First-principles data

## amorphous Al2O3 with 7.2 OH per nm², reaction O-H* + Ru(cymene)(chd) → O-Ru(chd)(cymene·H)* (Ru(cymene)(chd) = (1,3-cyclohexadiene)(p-cymene)ruthenium), 1.11 nm² cell, gas at 10 Pa
transition-state theory on r²SCAN+rVV10 results
remark: this method missed its lab check on sticking probabilities; a lower path may exist; an approximate top, which may be no true saddle; crowded by its periodic images; includes a surface proton's move; one patch of a glass that a learned potential made; the product can fall back, so it assumes a further step that takes 1 s; the slab has a lower form
lg(r$_{net}$ / s⁻¹) per site, competing pathways excluded, T = 150 °C: -16.3
lg(r$_{net}$ / s⁻¹) per site, competing pathways excluded, T = 250 °C: -16.1
lg(r$_{net}$ / s⁻¹) per site, competing pathways excluded, T = 350 °C: -16.1
lg(r$_{net}$ / s⁻¹) per site, competing pathways excluded, T = 450 °C: -16.0

## bare (110) face of molybdenum, reaction benzotriazole → C6H4N3* + H* (by C-H scission), cell footprint 1.12 nm², gas pressure set to 10 Pa
transition-state theory on optB88-vdW//r²SCAN+rVV10 results
remark: r2SCAN+rVV10 missed its lab check on sticking probabilities; assumes that the H is carried off; with estimated vibrations
lg(r$_{net}$ / s⁻¹) per site, competing pathways excluded, T = 150 °C: 4.3
lg(r$_{net}$ / s⁻¹) per site, competing pathways excluded, T = 250 °C: 4.3
lg(r$_{net}$ / s⁻¹) per site, competing pathways excluded, T = 350 °C: 4.3
lg(r$_{net}$ / s⁻¹) per site, competing pathways excluded, T = 450 °C: 4.3

## bare (0001) face of ruthenium, reaction Hf(OiPr)4 → Hf(OiPr)3* + OiPr* (Hf(OiPr)4 = tetraisopropoxohafnium) at a full inhibitor layer of butanethiol (bound by BuSH → C4H9S* + ½ H2; 5.7 per nm²), less one molecule per cell,, cell footprint 1.57 nm², gas pressure set to 10 Pa
transition-state theory on rev-vdW-DF2//r²SCAN+rVV10 results
remark: not checked against measurements; from a constrained structure, not a true saddle; the final products' energy is unknown; with estimated vibrations
lg(r$_{net}$ / s⁻¹) per site, competing pathways excluded, T = 150 °C: -44.2
lg(r$_{net}$ / s⁻¹) per site, competing pathways excluded, T = 250 °C: -36.8
lg(r$_{net}$ / s⁻¹) per site, competing pathways excluded, T = 350 °C: -31.7

## clean TiN(100), reaction RuO4 → RuO3* + O* at a full inhibitor layer of 1,3-dimethylimidazol-2-ylidene (bound by IMe → C5H7N2* + ½ H2; 3.4 per nm²), cell footprint 1.78 nm², gas pressure set to 10 Pa
transition-state theory on r²SCAN+rVV10 results
remark: not checked against measurements; from a constrained structure, not a true saddle; its electronic state is in doubt; other bonds change too; with estimated vibrations
lg(r$_{net}$ / s⁻¹) per site, competing pathways excluded, T = 150 °C: 4.3
lg(r$_{net}$ / s⁻¹) per site, competing pathways excluded, T = 250 °C: 4.3
lg(r$_{net}$ / s⁻¹) per site, competing pathways excluded, T = 350 °C: 4.2

## bare (110) face of tungsten, reaction [C2H3O2]* + Mo(PhEt)2 → [C2H3O2]Mo(PhEt)* + PhEt (Mo(PhEt)2 = bis(ethylbenzene)molybdenum) at a full inhibitor layer of acetic acid (bound by AcOH → C2H3O2* + ½ H2; 7.4 per nm²), less one molecule per cell,, cell footprint 1.48 nm², gas pressure set to 10 Pa
transition-state theory on r²SCAN+rVV10 results
remark: not checked against measurements; from a constrained structure, not a true saddle; the top may be a constrained point on the way into the layer; the true top may be higher; with estimated vibrations
lg(r$_{net}$ / s⁻¹) per site, competing pathways excluded, T = 150 °C: -32.0
lg(r$_{net}$ / s⁻¹) per site, competing pathways excluded, T = 250 °C: -26.5
lg(r$_{net}$ / s⁻¹) per site, competing pathways excluded, T = 350 °C: -22.7

## a-HfO$_2$ with an OH site density of 6.7 sites/nm², reaction [C4H4N]* + HfCp(NMe2)3 → NMe2* + [C4H4N]Hf(C5H5)(NMe2)2 (HfCp(NMe2)3 = (cyclopentadienyl)tris(dimethylamido)hafnium) at a full inhibitor layer of pyrrole (bound by pyrrole + OH* → C4H4N* + H2O; 3.3 per nm²), cell footprint 1.19 nm², gas pressure set to 10 Pa
transition-state theory on r²SCAN+rVV10 results
remark: not checked against measurements; an unconfirmed saddle; one patch of a glass that a learned potential made; with estimated vibrations
lg(r$_{net}$ / s⁻¹) per site, competing pathways excluded, T = 150 °C: -10.7
lg(r$_{net}$ / s⁻¹) per site, competing pathways excluded, T = 250 °C: -9.8
lg(r$_{net}$ / s⁻¹) per site, competing pathways excluded, T = 350 °C: -9.1

## a-Ta$_2$O$_5$ with an OH site density of 4.7 sites/nm², reaction C5H13O3Si* + H2O → C5H14O3Si + OH* at a full inhibitor layer of trimethoxy(propyl)silane (bound by Si(nPr)(OMe)3 + H* → SiC5H13O2* + CH4O; 1.6 per nm²), cell footprint 1.27 nm², gas pressure set to 10 Pa
transition-state theory on r²SCAN+rVV10 results
remark: this method missed its lab check on layers' densities and losses; one patch of a glass that a learned potential made; the loss may only thin the layer; the slab has a lower form
lg(r$_{net}$ / s⁻¹) per site, competing pathways excluded, T = 150 °C: -7.2
lg(r$_{net}$ / s⁻¹) per site, competing pathways excluded, T = 250 °C: -4.7
lg(r$_{net}$ / s⁻¹) per site, competing pathways excluded, T = 350 °C: -3.7
lg(r$_{net}$ / s⁻¹) per site, competing pathways excluded, T = 450 °C: -3.0

## amorphous Si$_3$N$_4$ with 4.3×10¹⁴ cm⁻² NH$_2$ and 4.3×10¹⁴ cm⁻² NH, reaction N-H* + MoO2Cl2 → N-MoO2Cl* + HCl at a full inhibitor layer of CF3COOH (bound by CF3COOH + NH2* → C2O2F3* + NH3; 3.4 per nm²), cell footprint 1.16 nm², gas pressure set to 10 Pa
transition-state theory on HSE06-D3(BJ)//r²SCAN+rVV10 results
remark: not checked against measurements; its edge-sharing tetrahedra may be unusually reactive; one patch of a glass that a learned potential made; the slab has a lower form; with estimated vibrations
lg(r$_{net}$ / s⁻¹) per site, competing pathways excluded, T = 250 °C: -6.1
lg(r$_{net}$ / s⁻¹) per site, competing pathways excluded, T = 400 °C: -4.9
lg(r$_{net}$ / s⁻¹) per site, competing pathways excluded, T = 550 °C: -4.1